DFT results

Formula & Case & Method & Remark & Result \\
\hline
bare α-Al2O3(0001) & ordered monolayer of the carboxylic acid C7H5F9O2 (R-COOH → RCOO* + H*, R = 1H,1H,2H,2H-perfluorohexyl, H* on a surface anion), 2.04 molecules per nm², 2 per cell & rev-vdW-DF2 & includes a rearrangement of the surface; a surface atom has sunk, which raises the work function, and another form may be as low & number of gauche defects in the chains 1 per cell; mean number of surface anchoring bonds 2 per molecule; mean O_ads–Al_surf bond length 1.89 Å; F–Al adsorption bond length (F of the molecule, Al of the surface) 2.05 Å \\
bare Rh(111) & ordered monolayer of the thiol C10H5F17S (R-SH → RS* + ½ H2, R = 1H,1H,2H,2H-perfluorodecyl), 2.3 molecules per nm², 1 per cell & rev-vdW-DF2 & - & number of gauche defects in the chains 0 per cell; mean number of surface anchoring bonds 3 per molecule; mean S_ads–Rh_surf bond length 2.48 Å \\
bare β-Ga2O3(010) & ordered monolayer of the carboxylic acid C5H10O2 (R-COOH → RCOO* + H*, R = butyl, H* on a surface anion), 2.91 molecules per nm², 2 per cell & rev-vdW-DF2 & - & number of gauche defects in the chains 0 per cell; mean number of surface anchoring bonds 2 per molecule; mean O_ads–Ga_surf bond length 2.02 Å \\
clean Ir(111) single-crystal surface & ordered monolayer of the thiol C11H25NS (R-SH → RS* + ½ H2, R = 11-aminoundecyl), 5.24 molecules/nm², 1 per cell & rev-vdW-DF2 & - & number of gauche defects in the chains 0 per cell; mean number of surface anchoring bonds 3 per molecule; mean S_ads–Ir_surf bond length 2.55 Å \\
clean AlN(10$\bar{1}$0) & ordered monolayer of the thiol C11H24S (R-SH → RS* + H*, R = undecyl, H* on a surface anion), 4.32 molecules/nm², 2 per cell & rev-vdW-DF2 & - & number of gauche defects in the chains 0 per cell; mean number of surface anchoring bonds 1.5 per molecule; mean S_ads–Al_surf bond length 2.40 Å \\
bare Ni(111) & ordered monolayer of the phosphonic acid C12H24F3O3P (R-PO(OH)2 → RPO3H* + ½ H2, R = 12,12,12-trifluorododecyl), 3.21 molecules per nm², 1 per cell & rev-vdW-DF2 & - & number of gauche defects in the chains 0 per cell; mean number of surface anchoring bonds 2 per molecule; mean O_ads–Ni_surf bond length 1.97 Å \\
bare monoclinic ZrO2(001) & ordered monolayer of the amine C8H19N (R-NH2 → RNH2*, R = octyl), 3.73 molecules per nm², 1 per cell & rev-vdW-DF2 & - & number of gauche defects in the chains 0 per cell; mean number of surface anchoring bonds 1 per molecule; N–Zr adsorption bond length (N of the molecule, Zr of the surface) 2.40 Å \\
clean Ag(111) single-crystal surface & ordered monolayer of the thiol C11H22S (R-SH → RS* + ½ H2, R = undec-10-enyl), 3.97 molecules/nm², 2 per cell & rev-vdW-DF2 & without the metal adatoms that real thiolates bind & number of gauche defects in the chains 0 per cell; mean number of surface anchoring bonds 2.5 per molecule; mean S_ads–Ag_surf bond length 2.59 Å \\
bare Pt(111) & ordered monolayer of the sulfonic acid C4H10O3S (R-SO3H → RSO3* + ½ H2, R = butyl), 5 molecules per nm², 1 per cell & rev-vdW-DF2 & includes a rearrangement of the surface & number of gauche defects in the chains 0 per cell; mean number of surface anchoring bonds 2 per molecule; mean O_ads–Pt_surf bond length 2.19 Å \\
bare RuO2(110) & ordered monolayer of the carboxylic acid C5H10O2 (R-COOH → RCOO* + H*, R = butyl, H* on a surface anion), 3.4 molecules per nm², 2 per cell & rev-vdW-DF2 & r2SCAN+rVV10's magnetism here may be an artefact; without spin, though the layer may be magnetic & number of gauche defects in the chains 0 per cell; mean number of surface anchoring bonds 1.5 per molecule; mean O_ads–Ru_surf bond length 2.08 Å \\
bare TiN(100) & ordered monolayer of the phosphonic acid C12H24F3O3P (R-PO(OH)2 → RPO3H* + ½ H2, R = 12,12,12-trifluorododecyl), 4.48 molecules per nm², 2 per cell & rev-vdW-DF2 & - & number of gauche defects in the chains 0 per cell; mean number of surface anchoring bonds 2 per molecule; mean O_ads–Ti_surf bond length 2.07 Å \\
clean rutile TiO$_2$ (110) surface & ordered monolayer of the sulfonic acid C8H18O3S (R-SO3H → RSO3* + H*, R = octyl, H* on a surface anion), 5.23 molecules/nm², 2 per cell & rev-vdW-DF2 & sensitive to the slab's thickness; not every molecule is bonded to the surface; protons moved, so the layer isn't quite the equation's product & number of gauche defects in the chains 0 per cell; mean number of surface anchoring bonds 1 per molecule; mean O_ads–Ti_surf bond length 2.08 Å \\
clean rutile SnO$_2$ (110) surface & ordered monolayer of the carboxylic acid C12H25NO2 (R-COOH → RCOO* + H*, R = 11-aminoundecyl, H* on a surface anion), 4.66 molecules/nm², 2 per cell & rev-vdW-DF2 & sensitive to the slab's thickness; not every molecule is bonded to the surface; protons moved, so the layer isn't quite the equation's product & number of gauche defects in the chains 0 per cell; mean number of surface anchoring bonds 1 per molecule; mean O_ads–Sn_surf bond length 2.17 Å \\
clean TiC(100) & ordered monolayer of the amine C8H19N (R-NH2 → RNH2*, R = octyl), 4.29 molecules/nm², 2 per cell & rev-vdW-DF2 & - & number of gauche defects in the chains 0 per cell; mean number of surface anchoring bonds 1 per molecule; mean N_ads–Ti_surf bond length 2.38 Å \\
clean GaN(10$\bar{1}$0) & ordered monolayer of the phosphonic acid C11H25O3P (R-PO(OH)2 → RPO3H* + H*, R = undecyl, H* on a surface anion), 4.06 molecules/nm², 2 per cell & rev-vdW-DF2 & protons moved, so the layer isn't quite the equation's product & number of gauche defects in the chains 0 per cell; mean number of surface anchoring bonds 1.5 per molecule; mean O_ads–Ga_surf bond length 1.86 Å \\
clean Au(111) single-crystal surface & ordered monolayer of the alcohol C8H18O (R-OH → RO* + ½ H2, R = octyl), 4.58 molecules/nm², 1 per cell & rev-vdW-DF2 & without the herringbone reconstruction & number of gauche defects in the chains 0 per cell; mean number of surface anchoring bonds 2 per molecule; mean O_ads–Au_surf bond length 2.28 Å \\